Simulation summary

| Formula | Space group | Functional | Result |
|---|---|---|---|
| Fe4Ta2O9 | C2 | r2SCAN+U+rVV10 | shear modulus of elasticity 53 GPa; elastic modulus 143 GPa |
| Cu3(BO3)2 (copper orthoborate) | C2/m | r2SCAN+U | E_f -1.59 eV atom⁻¹ |